a thermal average over PBEsol's bands (fitted to HSE06's, with spin-orbit coupling) predicts that magnesium ruthenium hydride (Mg$_{2}$RuH$_{6}$) in Fm-3m has a hole conductivity effective mass (HSE06 bands) of 13.825 m_0. a thermal average over PBEsol's bands (fitted to HSE06's, with spin-orbit coupling) predicts that Ga$_{2}$SeS in P6$_{3}$mc (carriers: holes) has a hole conductivity effective mass (HSE06 bands) of 0.467 m_0. a thermal average over PBEsol's bands (fitted to HSE06's, with spin-orbit coupling) gives HfSeS in P3m1 (carriers: holes) a hole conductivity effective mass (HSE06 bands) of 0.340 m_0. a thermal average over PBEsol's bands (fitted to HSE06's) predicts that CsMgH3 in Pm-3m (carriers: holes) has a hole conductivity effective mass (HSE06 bands) of 0.678 m_0. a thermal average over PBEsol's bands (fitted to HSE06's, with spin-orbit coupling) gives gold sulfide (Au$_{2}$S) in Pbcm (carriers: holes) a hole conductivity effective mass (HSE06 bands) of 0.426 m_0. a thermal average over PBEsol's bands (fitted to HSE06's, with spin-orbit coupling) predicts that AuCl in P42/ncm (carriers: holes) has a hole conductivity effective mass (HSE06 bands) of 0.847 m_0. a thermal average over PBEsol's bands (fitted to HSE06's) gives RbMgH3 in Pm-3m (carriers: holes) a hole conductivity effective mass (HSE06 bands) of 0.686 m_0.